First-principles data

* SnC2O4 in C2/c, As substituting for Sn, 1 in 6: r²SCAN net magnetic moment of the simulation cell (spin only) 1 Bohr magnetons, largest local spin magnetic moment μ_spin 0.056 Bohr magnetons
* LaIrCoO6 in P312, (11-20) surface, 5.0 Å film: r²SCAN+rVV10 (remark: doubtful: it includes the strain energy of another functional's geometry) specific surface energy 1.2 J m-2
* SrO₂ in Cmcm, no. 63, Na atom occupying a Sr lattice site, 1 in 16: r²SCAN energy of substitution 4.2 eV
* Zn₃Mg₄ in R-3, no. 148: DFT-LDA D(E) averaged from about 0.4 eV below to about 0.4 eV above E_F 0.305 states/eV per atom
* AuNaGe in Imm2, no. 44, Zn atom occupying an Au lattice site, 1 in 8: GGA-PBEsol D(E) averaged from about 0.4 eV below to about 0.4 eV above E_F 0.248 states/eV per atom
* Rh₂CaGe₂ in I4/mmm, no. 139, (1 0 0) slab, 4.1 Å film: r²SCAN average nearest-neighbor distance ⟨d_NN⟩ 2.496 Å, extent of the slab's atomic coordinates along the surface normal 2.446 Å, minimum atomic pair distance r_min 2.378 Å
* CaMgAl in C2/m, neutral Al vacancy, 36-atom cell: r²SCAN D(E) averaged from about 0.4 eV below to about 0.4 eV above E_F 0.524 states/eV per atom
* Be2H3BO5 in P1, sheet, 2 layers: HSE12s (remark: doubtful) electron work function 1.9 eV